Computed values

According to r²SCAN, Sr4ZnCdSi4O2S12 [P-4] (remark: doubtful) has a hole effective mass (harmonic mean over directions) of 1.323 m_e. According to PBE0, MgAg2SiS4 [Pmn21] has a theoretical band gap of 3.54 eV. At the r²SCAN level, the calcium uranium silicide CaUSi4 [Pmma] (remark: not the ground state) shows a theoretical band gap of 0.00 eV. At the evGW0@r²SCAN level, the gold chloride AuCl3 [P21/c] (+0.75% biaxial strain in the (001) plane) shows a strong-absorption edge at α = 10 × 10⁴ cm⁻¹ of 3.910 eV, a reflectance R at λ = 589 nm of 12.68 %, an index of refraction n for 589 nm light of 2.106, a k at 589 nm of 0.000, an index of refraction n for 193 nm light of 2.320 and a k at 193 nm of 1.515.